DFT results

* reaction Ir(acac)(CO)2* + O* → Ir(CO)2* + CH3C(O)2CHC(CH3)O* on Ir(111) precovered with 5.0 O per nm², 1.61 nm² cell, acac: acetylacetonate: RPBE//rev-vdW-DF2 (remark: the barrier may be too high, as the path starts above the reactants' lowest state; the clean surface's value is doubtful; only an estimate, as no saddle converged; the clean surface's cell may differ in width; it binds differently on the clean surface) change in apparent activation energy relative to the clean surface, both measured from the gas phase 0.88 eV
* conversion of SiH4* and F* to SiH3* and HF* on the Si-terminated (210) facet of HfSi (unit cell with b < c < a): harmonic transition-state theory on RPBE//rev-vdW-DF2 log10 of the forward rate coefficient in s⁻¹ per surface site at 200 °C, for unit coverages of the reactants -4.2, log10 of the forward rate coefficient in s⁻¹ per surface site at 300 °C, for unit coverages of the reactants -1.1, log10 of the forward rate coefficient in s⁻¹ per surface site at 400 °C, for unit coverages of the reactants 1.1, 300 °C reverse rate constant per site at unit coverages, log10(k/s⁻¹) 10.7
* interstitial H in amorphous In-Sb-O with an In/Sb atomic ratio of 5/1, E_F at the CBM, referenced to ½H2: HSE06 (relaxed in HSE06) (remark: a learned potential made the glass; not checked against measurements) site-to-site standard deviation of the formation energy in charge state +1 0.30 eV, standard deviation of E_form across sites for q = -1 (only the hydride included at q = -1) 0.20 eV
* F-43m AlP host with beryllium incorporated at 1.56% of the aluminum lattice positions (3.8×10²⁰ cm⁻³), without spin-orbit coupling, periodic arrangement of neutral dopant atoms, undoped bulk r2SCAN cell dimensions: LAK on r2SCAN geometries (remark: not checked against measurements) host-core-aligned shift of the valence band maximum (VBM) with doping 0.065 eV, spectral weight retained by the valence band edge 94 %, beryllium character of the valence band edge 1.0 %, conduction-band shift ΔE_c relative to the undoped crystal, aligned at the host cores 0.038 eV, conduction-band-edge spectral weight after doping 100 %, Be character at the bottom of the conduction band 0.3 %